Crystal	Symmetry	lab value	Method	Remark	Result
MnCo2B3	Pnma	-	r²SCAN	-	largest atomic magnetic moment 2.24 μB; magnetization 0.63 T; absolute spin polarisation at the Fermi level 16 %; FM stabilisation energy against the most favourable competing order 31 meV per magnetic atom
UAu3Si	I4mm	-	PBE	-	largest atomic magnetic moment 2.44 μB; magnetization 0.00 T; absolute spin polarisation at the Fermi level 0.0 %; FM stabilisation energy against the most favourable competing order -2 meV per magnetic atom
Cs2MgMnF6	R3m	-	r²SCAN+U	-	largest atomic magnetic moment 4.30 μB; magnetization 0.00 T; FM stabilisation energy against the most favourable competing order -13 meV per magnetic atom
Sr2MnCrO6	Cmc21	-	r²SCAN+U	-	largest atomic magnetic moment 2.49 μB; magnetization 0.10 T; FM stabilisation energy against the most favourable competing order -50 meV per magnetic atom
NaO2	P21/c	-	PBE	-	largest atomic magnetic moment 0.31 μB; magnetization 0.28 T; absolute spin polarisation at the Fermi level 100 %
Fe4SiO5(PO4)F	C2	-	r²SCAN+U	-	largest atomic magnetic moment 3.85 μB; magnetization 0.00 T; FM stabilisation energy against the most favourable competing order -47 meV per magnetic atom
NiMnGeO4	Imma	-	r²SCAN+U	-	largest atomic magnetic moment 4.19 μB; magnetization 0.00 T; FM stabilisation energy against the most favourable competing order -17 meV per magnetic atom
FeThS3	Cmcm	-	r²SCAN+rVV10	-	largest atomic magnetic moment 3.32 μB; magnetization 0.00 T; FM stabilisation energy against the most favourable competing order -82 meV per magnetic atom
Cs6Cu3Cl10	P1	-	r²SCAN+rVV10	the magnetic order is undecided	largest atomic magnetic moment 0.33 μB; magnetization 0.02 T; absolute spin polarisation at the Fermi level 100 %; FM stabilisation energy against the most favourable competing order 0.0 meV per magnetic atom
K4Sc3Ti2S10	C2/m	-	PBEsol	the magnetic order is undecided	largest atomic magnetic moment 0.35 μB; magnetization 0.03 T; absolute spin polarisation at the Fermi level 90 %; FM stabilisation energy against the most favourable competing order 0.0 meV per magnetic atom
LuMn2S4	Fd-3m	-	r²SCAN	-	largest atomic magnetic moment 4.15 μB; magnetization 0.70 T; absolute spin polarisation at the Fermi level 100 %; FM stabilisation energy against the most favourable competing order 41 meV per magnetic atom
La2I3	P-3m1	-	r²SCAN+rVV10	the magnetic order is undecided	largest atomic magnetic moment 0.14 μB; magnetization 0.00 T; absolute spin polarisation at the Fermi level 0.0 %; FM stabilisation energy against the most favourable competing order -1 meV per magnetic atom
Rb6K3Rh2O9	P-1	-	r²SCAN	-	largest atomic magnetic moment 1.37 μB; magnetization 0.00 T; FM stabilisation energy against the most favourable competing order -2 meV per magnetic atom
FeIr	P-6m2	-	r²SCAN	-	largest atomic magnetic moment 2.97 μB; magnetization 0.00 T; absolute spin polarisation at the Fermi level 0.0 %; FM stabilisation energy against the most favourable competing order -216 meV per magnetic atom
K3Mn2F7	I4/mmm	-	r²SCAN	-	largest atomic magnetic moment 4.18 μB; magnetization 0.00 T; FM stabilisation energy against the most favourable competing order -44 meV per magnetic atom
Mn6Ge11O28	P-1	-	r²SCAN+U	the magnetic order is undecided	largest atomic magnetic moment 4.20 μB; magnetization 0.24 T; FM stabilisation energy against the most favourable competing order -2 meV per magnetic atom
Ba2YFe3O8	P4/mmm	ordered moment = 3.8 μB (for Fe, 10 K, neutron diffraction)	r²SCAN	-	largest atomic magnetic moment 3.71 μB; magnetization 0.00 T; FM stabilisation energy against the most favourable competing order -309 meV per magnetic atom
FeMoO4Br	Imm2	-	r²SCAN+U+rVV10	-	largest atomic magnetic moment 3.86 μB; magnetization 0.00 T; FM stabilisation energy against the most favourable competing order -14 meV per magnetic atom
CsFeWO5	C2221	-	PBE	-	largest atomic magnetic moment 3.20 μB; magnetization 0.00 T; FM stabilisation energy against the most favourable competing order -543 meV per magnetic atom
CuZn(OH)4	P21	-	r²SCAN+rVV10	-	largest atomic magnetic moment 0.68 μB; magnetization 0.00 T; FM stabilisation energy against the most favourable competing order -7 meV per magnetic atom
MnFeCoP	F-43m	-	r²SCAN	-	largest atomic magnetic moment 2.98 μB; magnetization 1.37 T; absolute spin polarisation at the Fermi level 100 %; FM stabilisation energy against the most favourable competing order 143 meV per magnetic atom
KMnCl3	Imma	KMnCl3 (β, Pnma): ordered moment = 3.78 μB (for Mn, spiral magnetic structure)	r²SCAN+U	-	largest atomic magnetic moment 4.48 μB; magnetization 0.00 T; FM stabilisation energy against the most favourable competing order -27 meV per magnetic atom
KFe5CrS7	Cm	-	r²SCAN	-	largest atomic magnetic moment 3.15 μB; magnetization 0.00 T; FM stabilisation energy against the most favourable competing order -169 meV per magnetic atom
Ca2FeWO6	P-1	-	r²SCAN+U	-	largest atomic magnetic moment 3.91 μB; magnetization 0.00 T; FM stabilisation energy against the most favourable competing order -75 meV per magnetic atom